AlInGa2N2As2 [Pm]
functional: PBEsol
bulk modulus: 104 GPa

NbWGeC3 [P3m1]
functional: HSE06
bulk modulus: 221 GPa

Ge8S3SeTe4 [R-3m]
functional: PET-OMat-S (machine-learned potential)
bulk modulus: 44 GPa

ordered Si0.75Ge0.25C [P-43m]
functional: r2SCAN
bulk modulus: 218 GPa

HfIrSn [F-43m]
functional: r2SCAN
bulk modulus: 161 GPa

ScRhPt2 [P4/mmm]
functional: PET-MAD-S 1.6 (machine-learned potential)
bulk modulus: 183 GPa

Ba3PbSn2O9 [P-3m1]
functional: SevenNet-0 (machine-learned potential)
bulk modulus: 121 GPa

AgZn2AlSe3S [Cm]
functional: PET-MAD-S 1.6 (machine-learned potential)
bulk modulus: 60 GPa